Task: estimate the PBEsol result for V8N (P42/mnm).
Answer: bulk modulus K 218 GPa

Task: estimate the HSE06 result for a neutral P interstitial in In3P2Sb (P3m1) (48-atom cell).
Answer: theoretical electronic gap between occupied and empty levels 0.000 eV

Q: What does MACE-MPA-0 (machine-learned potential) give for Y2C3N6 (R-3c)?
A: The mean atomic volume is 16.3 Å³ per atom.

Q: What does PBEsol give for a (110) slab of tetragonal IrNiCu₂ (No. 99) (film thickness 3.7 Å)?
A: The net magnetization is 0.37 Bohr magnetons per atom.